iron zirconium silicide (Fe2Zr3Si4) (C2/m, monoclinic), (010) facet, 7.8 Å film by HISS => vacuum work function 4.22 eV
As2Te5 (C2/m, monoclinic) by MS-B86bl => electronic density of states near the Fermi level (within about 0.4 eV) 0.203 states/eV per atom
beta1-AlCu3 (Fm-3m, cubic), point defect Cd_Al, 12.5% Cd by PBEsol => electronic density of states near the Fermi level (within about 0.4 eV) 0.272 states/eV per atom
BaSrTe2 (P4/mmm), (110) surface, 17.0 Å film by PBEsol => valence band maximum below the vacuum level 4.34 eV
Cd3Ga2HfO8 (Cm), neutral Hf-on-Cd antisite (site 3 of 3), 28-atom cell, from the pure elements by r2SCAN+D3(BJ)-ATM => defect formation energy -4.05 eV
GeNi2SbZr2 (Fdd2, orthorhombic), point defect Ta_Zr, 1 in 8 by AM05 (remark: doubtful: it includes the strain energy of another functional's geometry) => substitution energy 2.03 eV
titanium gold indium carbide (Ti4AuInC2) (P-6m2, hexagonal) by PBEsol => electronic density of states near the Fermi level (within about 0.2 eV) 0.674 states/eV per atom, Hill shear modulus 78.27 GPa, VRH Young's modulus 201.0 GPa, elastic stiffness coefficient c11 275.9 GPa, elastic stiffness coefficient c12 112.8 GPa, elastic stiffness coefficient c13 82.77 GPa
CaBSi (P-6m2), (11-20) surface, 8.8 Å film by r2SCAN+rVV10 (remark: doubtful) => electronic density of states near the Fermi level (within about 0.2 eV) 0.358 states/eV per atom
Rb3Li3Zn2CdS6 (F222) by PET-MAD-S 1.6 (machine-learned potential) => atomic volume 22.6 Å³/atom
As2C2Nb3Ti (P3m1, trigonal) by BEEF-vdW (remark: doubtful: it includes the strain energy of another functional's geometry) => ΔH_f -0.74 eV/atom
Ti4In3 intermetallic, slab model of the (0001) surface, about 12 Å thick ({0001} on the underlying hexagonal axes), with Zn for the outermost In by PBEsol => mean nearest-neighbour (NN) spacing 2.756 Å, thickness t measured between outermost atomic centres 9.217 Å, nearest-neighbour distance from a substitution site to the rest of the slab 2.706 Å
AsBa2Ni2P3V2 (C2, monoclinic) by r2SCAN => ΔH_f -1.00 eV/atom